Computed values

At the MS-PBEl level, cubic F6 Mo1 Na1 (Fm-3m, no. 225) (remark: doubtful: it includes the strain energy of another functional's geometry) shows a ΔEf of -2.50 eV/atom.